Simulation summary

Within HSE06 hybrid DFT, tantalum at the hafnium position in trigonal GeHfTi (P31m) (1/9 substitution) is found to have a N(E) within ~0.4 eV of E_F of 0.366 states/eV per atom. Within WC, lanthanum at the yttrium position (3-fold site) in tetragonal Ir2SbY5 (I4/mcm) (10% La substitution) is found to have a N(E) within ~0.4 eV of E_F of 0.888 states/eV per atom.